Simulation summary

Calculations on H_i in a-In-Ga-Zn-O (In:Ga:Zn = 2:1:3) (mean over samples) with r2SCAN + transition-state theory (remark: a learned potential made the glass; the activation energy is too high, to judge by measurements) yield an activation energy of the defect's diffusivity (charge +1, 100 to 400 °C) of 1.26 eV.
Calculations on the reaction [C4H11O3P]* + Ru(PhEt)(Et-chd) → [C4H11O3P]Ru(PhEt)* + Et-chd (Ru(PhEt)(Et-chd) = (1-ethyl-1,4-cyclohexadiene)(ethylbenzene)ruthenium) at a full inhibitor layer of butylphosphonic acid (bound by BuPO3H2 → PC4H10O3* + ½ H2; 5.7 per nm²) on pristine Ru(0001) (1.57 nm² cell, gas at 10 Pa) with transition-state theory on optB88-vdW//r2SCAN+rVV10 (remark: not checked against measurements; crowded by its periodic images; from a constrained structure, not a true saddle; its electronic state is in doubt; the final products' energy is unknown; the reference layer relaxed to a lower form; with estimated vibrations) yield a log10 of the net rate per site in s⁻¹, ignoring competing reactions (150 °C) of -71.0, a log10 of the net rate per site in s⁻¹, ignoring competing reactions (250 °C) of -57.5 and a log10 of the net rate per site in s⁻¹, ignoring competing reactions (350 °C) of -48.3.
Calculations on fcc Rh(100) with one adsorbed Ta atom per cell (116 Å² surface cell) with r2SCAN + Boltzmann transport (remark: this method missed its lab check) yield a diffuseness 1 - p of electron scattering (share of drift momentum lost, 0 if specular) of 0.548, an added resistivity times thickness per surface of a thick film of 3.65 μΩ cm nm, a diffuse-scattering cross-section per defect of 16.1 Å² and a rise in resistivity times thickness over the clean surface's, scaled to one defect per nm² of 1.07 μΩ cm nm.
With transition-state theory on RPBE//r2SCAN+rVV10, we obtain for the etch step (*Si)2(*SiH)SiF + HF(g) → (*Si)(*SiH)SiF2 + *SiH (HF breaking the Si-Si back bond) on H-terminated Si(100)-(2×1), one H per dimer atom (1.18 nm² cell) (remark: r2SCAN+rVV10 missed its lab check on barriers) a log10 of the rate of crossing the barrier in s⁻¹ (from the gas at 1 Torr, per free site, 25 °C) of -21.3, a log10 of the rate of crossing the barrier in s⁻¹ (from the gas at 1 Torr, per free site, 250 °C) of -10.9 and a log10 of the rate of crossing the barrier in s⁻¹ (from the gas at 1 Torr, per free site, 600 °C) of -5.2.
With HSE06, we obtain for V_Zr in monoclinic zirconium oxide (P2₁/c, monoclinic) (net spin 0 μB at charge -2 and 1 μB at charge -3, in a metastable form at charge -3) (remark: one charge is never the lowest (negative U); the carrier changes its orbital on the way; one vibration describes it poorly; from an extrapolated curve; such barriers missed their lab check, and real ones can be far lower) a Marcus capture barrier (electron capture at charge -2) of 0.05 eV.
With B3LYP-D4/C-PCM, we obtain for the first transition state in the aqueous oxidation of the Si-C bond of Si(OH)3-CH3 (a cluster model of a low-k organosilicate) by H2O2 (3 further explicit waters, etchant at 1 mol/L, multistep oxidation; at this point: Si-O forms and 2 H transfers) a Si-C distance (bond to the leaving group) of 1.876 Å, a magnitude of the imaginary frequency of 637 cm-1, a Si-O distance (forming bond) of 1.948 Å and an angle between the forming bond and the bond to the leaving group of 85 degrees.
Calculations on the reaction CCCC* → 2 C2* on Si-terminated MnP-type RhSi(011) (axes b < a < c) with RPBE//rev-vdW-DF2 yield an activation barrier from the adsorbed reactant of 2.31 eV.
With rev-vdW-DF2, we obtain for Al(CH₃)₂Cl adsorbed on the Al-terminated Al₃Ti(110) surface (remark: an adsorbate has partly split; some starts fell apart, so it may be short-lived) a shortest bond from adsorbate Al to surface Ti of 2.93 Å, a shortest bond from adsorbate Al to surface Al of 3.01 Å, a shortest bond from adsorbate Cl to surface Al of 2.52 Å, a Al-C bond length within the adsorbate of 2.00 Å and a Al-Cl bond length within the adsorbate of 2.69 Å.
Calculations on the V_Y–Si_Y complex in cubic yttrium(III) oxide (charge -2, C1 symmetry, local vibrational mode: the 2nd highest of 4, mainly a stretch of O-Si) with r²SCAN (remark: its lab check passed, but had no case like this) yield an isotope shift of the harmonic wavenumber (³⁰Si in place of ²⁸Si at the defect's Si) of -8.5 cm-1 and an isotope shift of the harmonic wavenumber (¹⁸O in place of ¹⁶O at an O 1.69 Å from the defect's Si) of -16.8 cm-1.
With B2GP-PLYP-D3(BJ)//ωB97X-D3(BJ), we obtain for the dissociation of gaseous V(OH)₄ into V(OH)₃ and OH (remark: not checked against measurements) a bond dissociation energy at 0 K of 4.00 eV.
Calculations on the gas-phase formation of ZnClI and HCl from ZnCl₂ and HI by protonolysis with transition-state theory with Eckart tunneling on ωB97M-V//ωB97X-D3(BJ) (remark: this method missed its lab check on rates) yield a log10 of the reaction probability per collision (100 °C, high-pressure limit) of -3.8, a log10 of the reaction probability per collision (200 °C, high-pressure limit) of -3.6, a log10 of the reaction probability per collision (300 °C, high-pressure limit) of -3.4 and a log10 of the reaction probability per collision (400 °C, high-pressure limit) of -3.2.
With r²SCAN, we obtain for an O atom (bonded to 1 In and 2 Ga; 3.40 Å from the defect) at an O vacancy holding two H (charge +2; as one H on metal and a hydroxyl; the missing O was bonded to 2 Ga and 1 Zn; nearest metals Ga at 1.9 Å, Ga at 1.9 Å, Zn at 2.6 Å, In at 3.6 Å and Ga at 3.8 Å) in low-density amorphous InGaZnO₄ (5.24 g/cm³) (remark: such values missed their lab check; a learned potential made the glass) a quadrupole coupling C_Q of ¹⁷O of 3.16 MHz and a field-gradient asymmetry η of 0.31.
Calculations on gaseous Sn(NEtMe)2 with ωB97M-V//PBE0-D3(BJ) yield a ground-state spin multiplicity of 1.
With r²SCAN, we obtain for Pca21-phase Hf₀.₅Zr₀.₅O₂ doped with 6.25% Al and 6.25% Gd (cation-site basis) and containing 3.12% compensating O vacancies (O-site basis) (stress-free, one quasi-random Hf14Zr14Al2Gd2O62 cell, single domain, axis 1 the long one and 3 along the polarization as counted from fluorite) (remark: not checked against measurements) an elastic constant C11 of 307 GPa, an elastic constant C22 of 377 GPa, an elastic constant C33 of 366 GPa, an elastic constant C23 of 130 GPa, an elastic constant C13 of 114 GPa and an elastic constant C12 of 138 GPa.
With r2SCAN on r2SCAN+rVV10 geometries, we obtain for the 180° domain wall on the (11-20) plane in wurtzite Al₀.₆₂₅Sc₀.₃₇₅N (the armchair inversion boundary, one random arrangement of 240 sites) (remark: not checked against measurements) a wall energy of 191 mJ/m² and a mean barrier for the wall to move one step, held flat of 150 mJ/m².
Calculations on SiH4 adsorbed on TiN(111), with a full layer of O in the places of the next N (coverage 1.08 per nm², intact) with r2SCAN+rVV10 (remark: an idealized termination) yield a deformation energy of the surface of 0.00 eV, a deformation energy of the adsorbate of 0.00 eV, an interaction energy of the deformed adsorbate and surface of -0.21 eV, a nonlocal dispersion term of the adsorption energy of -0.15 eV, a zero-point energy change on adsorption of 0.03 eV and a highest harmonic wavenumber of the adsorbate of 2234 cm-1.